First-principles data

CH3CH2CH2CH adsorbed on Ir(111); optB88-vdW//rev-vdW-DF2 (remark: the same calculation in rev-vdW-DF2 missed its lab check); E_f (vs. CH4(g), H2(g)) 2.15 eV
peroxide-type STH defect (q = +2) in a-InGaZnO4 (low density, 4.75 g cm⁻³), mean value for sites at the upper valence band edge, Fermi level at E_c, measured from the defect-free film; HSE06 (remark: a learned potential made the glass; not checked against measurements, and a related check on crystals missed); E_form, charge state +2 3.84 eV
CHCHCH on the Ni/Si-terminated (111) surface of NiSi; RPBE//rev-vdW-DF2 (remark: the same calculation in rev-vdW-DF2 missed its lab check); E_f (vs. CH4(g), H2(g)) 3.35 eV
CH3C(C)CH adsorbed on the Ru(0001) surface precovered with 2.0 × 10^14 CN/cm², surface cell area 1.02 nm²; RPBE//rev-vdW-DF2 (remark: the same calculation in rev-vdW-DF2 missed its lab check on clean surfaces); E_f (vs. CH4(g), H2(g)) 4.36 eV; weakening of adsorption relative to the clean surface (positive if weaker) 0.06 eV
Al(C2H5)2Cp adsorbed on Al/Rh-terminated RhAl(110); r2SCAN+rVV10//rev-vdW-DF2 (remark: the same calculation in rev-vdW-DF2 missed its lab check); formation energy (against Al(C2H5)2Cp(g)) -3.01 eV; formation energy relative to Al(s), CH4(g) and H2(g) 6.65 eV
adsorbed Ta(CH2)(CH3) on Si-terminated TaSi2(10-12); optB88-vdW//rev-vdW-DF2 (remark: the same calculation in rev-vdW-DF2 missed its lab check); formation energy relative to Ta(s), CH4(g) and H2(g) 0.99 eV
N on O's site in amorphous In-Ga-Zn oxide (In:Ga:Zn = 2:3:1), at an O site originally bonded to Ga at 1.87 Å, In at 2.12 Å, In at 2.14 Å, Fermi level at the conduction band minimum, against ½N2 and ½O2; HISS (remark: a learned potential made the glass; not checked against measurements, and a related check on crystals missed; one site in one model); E_form, charge state +1 5.95 eV; E_form, charge state -1 3.69 eV
surface-bound MoO(NH2)(OH) on (001)-oriented, Mo/N-terminated beta-phase Mo2N; rev-vdW-DF2 (remark: this method missed its lab check); formation energy relative to Mo(s), NH3(g), H2O(g) and H2(g) -2.94 eV